First-principles data

hydroxylated α-cristobalite SiO2(101) (single silanols, 4.9 OH/nm²), band of the antisymmetric C-H stretch of CH3 bonded to Si (6 modes per cell) at the reacting site before the step O-SiMe3* + SiH(NMe2)3 → O-SiH(NMe2)2* + SiMe3(NMe2) (earlier: SiMe3(NMe2) binds at O-H and loses NMe2 as HNMe2), 1.6 nm² surface cell by PBEsol -> d_avg of the bonds involved in the stretching mode 1.104 Å